When olivine-type Mg2GeSe4 is calculated with DFT-r2SCAN, the formation enthalpy is -1.0 eV atom⁻¹.

When In34WN36 [P3, no. 143] is calculated with DFT-r2SCAN, the formation enthalpy is -0.1 eV atom⁻¹.